r²SCAN gives TiFeRuGe in F$\bar{4}$3m a rms displacement along one axis at 298 K (Ti) of 0.057 Å, a rms displacement along one axis at 298 K (Fe) of 0.058 Å, a rms displacement along one axis at 298 K (Ru) of 0.052 Å and a rms displacement along one axis at 298 K (Ge) of 0.060 Å. r²SCAN predicts that SrVO3Cl in Pnma has a rms displacement along one axis at 298 K (Sr) of 0.106 Å, a rms displacement along one axis at 298 K (V) of 0.080 Å, a rms displacement along one axis at 298 K (O) of 0.105 Å and a rms displacement along one axis at 298 K (Cl) of 0.113 Å. r²SCAN gives Ti$_6$O in P$\bar{3}$1c a rms displacement along one axis at 298 K (Ti) of 0.072 Å and a rms displacement along one axis at 298 K (O) of 0.070 Å. r²SCAN predicts that Y$_6$CrSi$_2$S$_{14}$ in P1 has a rms displacement along one axis at 298 K (Y) of 0.089 Å, a rms displacement along one axis at 298 K (Cr) of 0.096 Å, a rms displacement along one axis at 298 K (Si) of 0.080 Å and a rms displacement along one axis at 298 K (S) of 0.088 Å. r²SCAN gives cesium sulfate in Pnma a rms displacement along one axis at 298 K (Cs) of 0.144 Å, a rms displacement along one axis at 298 K (S) of 0.120 Å and a rms displacement along one axis at 298 K (O) of 0.159 Å. r2SCAN+U predicts that Ca$_2$AlMoO$_6$ in P2$_1$/c has a rms displacement along one axis at 298 K (Ca) of 0.081 Å, a rms displacement along one axis at 298 K (Al) of 0.060 Å, a rms displacement along one axis at 298 K (Mo) of 0.052 Å and a rms displacement along one axis at 298 K (O) of 0.076 Å. r2SCAN+rVV10 predicts that SrHI in P4/nmm has a rms displacement along one axis at 298 K (Sr) of 0.121 Å, a rms displacement along one axis at 298 K (H) of 0.168 Å and a rms displacement along one axis at 298 K (I) of 0.126 Å. r²SCAN predicts that La2BiInO7 in Imma has a rms displacement along one axis at 298 K (La) of 0.074 Å, a rms displacement along one axis at 298 K (Bi) of 0.056 Å, a rms displacement along one axis at 298 K (In) of 0.064 Å and a rms displacement along one axis at 298 K (O) of 0.084 Å. r2SCAN+U predicts that Ba2MnO3F in P4/nmm has a rms displacement along one axis at 298 K (Ba) of 0.083 Å, a rms displacement along one axis at 298 K (Mn) of 0.072 Å, a rms displacement along one axis at 298 K (O) of 0.094 Å and a rms displacement along one axis at 298 K (F) of 0.130 Å. r²SCAN gives TiCuSn in P63mc a rms displacement along one axis at 298 K (Ti) of 0.079 Å, a rms displacement along one axis at 298 K (Cu) of 0.103 Å and a rms displacement along one axis at 298 K (Sn) of 0.080 Å. r²SCAN gives K$_5$Li$_2$EuF$_{10}$ in Pnma a rms displacement along one axis at 298 K (K) of 0.124 Å, a rms displacement along one axis at 298 K (Li) of 0.112 Å, a rms displacement along one axis at 298 K (Eu) of 0.084 Å and a rms displacement along one axis at 298 K (F) of 0.124 Å. r²SCAN gives niobium(III) oxide in R$\bar{3}$ a rms displacement along one axis at 298 K (Nb) of 0.054 Å and a rms displacement along one axis at 298 K (O) of 0.073 Å. r²SCAN predicts that rhodium(III) sulfide in R$\bar{3}$c has a rms displacement along one axis at 298 K (Rh) of 0.058 Å and a rms displacement along one axis at 298 K (S) of 0.064 Å. r2SCAN+U gives NiCo$_2$F$_6$ in P4$_2$/mnm a rms displacement along one axis at 298 K (Ni) of 0.076 Å, a rms displacement along one axis at 298 K (Co) of 0.078 Å and a rms displacement along one axis at 298 K (F) of 0.104 Å. r²SCAN predicts that B₂Fe₂Tb in I4/mmm has a rms displacement along one axis at 298 K (Tb) of 0.067 Å, a rms displacement along one axis at 298 K (Fe) of 0.063 Å and a rms displacement along one axis at 298 K (B) of 0.085 Å. r2SCAN+rVV10 gives lead sulfide in P6$_3$mc a rms displacement along one axis at 298 K (Pb) of 0.126 Å and a rms displacement along one axis at 298 K (S) of 0.126 Å. r²SCAN predicts that stannite-type CuZn$_2$GaS$_4$ has a rms displacement along one axis at 298 K (Cu) of 0.117 Å, a rms displacement along one axis at 298 K (Zn) of 0.101 Å, a rms displacement along one axis at 298 K (Ga) of 0.089 Å and a rms displacement along one axis at 298 K (S) of 0.088 Å. r²SCAN gives SmRuSi in P4/nmm a rms displacement along one axis at 298 K (Sm) of 0.087 Å, a rms displacement along one axis at 298 K (Ru) of 0.075 Å and a rms displacement along one axis at 298 K (Si) of 0.081 Å. r²SCAN gives β-MoSi2 in P6222 a rms displacement along one axis at 298 K (Mo) of 0.046 Å and a rms displacement along one axis at 298 K (Si) of 0.061 Å. r2SCAN+U gives BaMn(PO$_4$)$_2$ in P$\bar{3}$ a rms displacement along one axis at 298 K (Ba) of 0.092 Å, a rms displacement along one axis at 298 K (Mn) of 0.061 Å, a rms displacement along one axis at 298 K (P) of 0.065 Å and a rms displacement along one axis at 298 K (O) of 0.089 Å. r²SCAN predicts that CuMnHfSe$_4$ in Imma has a rms displacement along one axis at 298 K (Cu) of 0.117 Å, a rms displacement along one axis at 298 K (Mn) of 0.104 Å, a rms displacement along one axis at 298 K (Hf) of 0.109 Å and a rms displacement along one axis at 298 K (Se) of 0.101 Å. r2SCAN+rVV10 predicts that Ca$_3$BiTe in Cmce has a rms displacement along one axis at 298 K (Ca) of 0.116 Å, a rms displacement along one axis at 298 K (Bi) of 0.106 Å and a rms displacement along one axis at 298 K (Te) of 0.107 Å. r²SCAN gives LaCrGe3 in P63/mmc a rms displacement along one axis at 298 K (La) of 0.084 Å, a rms displacement along one axis at 298 K (Cr) of 0.080 Å and a rms displacement along one axis at 298 K (Ge) of 0.082 Å. r2SCAN+rVV10 gives Sr$_3$Bi$_2$Se$_6$ in R$\bar{3}$m a rms displacement along one axis at 298 K (Sr) of 0.096 Å, a rms displacement along one axis at 298 K (Bi) of 0.117 Å and a rms displacement along one axis at 298 K (Se) of 0.101 Å. r2SCAN+rVV10 predicts that Ba$_2$Ca$_2$BiSbO in I4mm has a rms displacement along one axis at 298 K (Ba) of 0.103 Å, a rms displacement along one axis at 298 K (Ca) of 0.100 Å, a rms displacement along one axis at 298 K (Bi) of 0.094 Å, a rms displacement along one axis at 298 K (Sb) of 0.094 Å and a rms displacement along one axis at 298 K (O) of 0.107 Å. r2SCAN+U predicts that CeVO3 in P21/c has a rms displacement along one axis at 298 K (Ce) of 0.070 Å, a rms displacement along one axis at 298 K (V) of 0.057 Å and a rms displacement along one axis at 298 K (O) of 0.079 Å. r²SCAN gives HoCr6Ge6 in Amm2 a rms displacement along one axis at 298 K (Ho) of 0.073 Å, a rms displacement along one axis at 298 K (Cr) of 0.072 Å and a rms displacement along one axis at 298 K (Ge) of 0.079 Å. r²SCAN gives LiGa(SeO$_3$)$_2$ in I$\bar{4}$2d a rms displacement along one axis at 298 K (Li) of 0.156 Å, a rms displacement along one axis at 298 K (Ga) of 0.081 Å, a rms displacement along one axis at 298 K (Se) of 0.087 Å and a rms displacement along one axis at 298 K (O) of 0.105 Å. r²SCAN predicts that Ba2ScGaO5 in Imma has a rms displacement along one axis at 298 K (Ba) of 0.080 Å, a rms displacement along one axis at 298 K (Sc) of 0.071 Å, a rms displacement along one axis at 298 K (Ga) of 0.065 Å and a rms displacement along one axis at 298 K (O) of 0.096 Å. r²SCAN predicts that neodymium oxyselenide in P$\bar{3}$m1 has a rms displacement along one axis at 298 K (Nd) of 0.067 Å, a rms displacement along one axis at 298 K (O) of 0.079 Å and a rms displacement along one axis at 298 K (Se) of 0.077 Å. r2SCAN+U predicts that SnVO$_4$ in Cmmm has a rms displacement along one axis at 298 K (Sn) of 0.054 Å, a rms displacement along one axis at 298 K (V) of 0.062 Å and a rms displacement along one axis at 298 K (O) of 0.070 Å. r2SCAN+rVV10 predicts that Sr2ZnSbN in P21/m has a rms displacement along one axis at 298 K (Sr) of 0.095 Å, a rms displacement along one axis at 298 K (Zn) of 0.098 Å, a rms displacement along one axis at 298 K (Sb) of 0.093 Å and a rms displacement along one axis at 298 K (N) of 0.101 Å.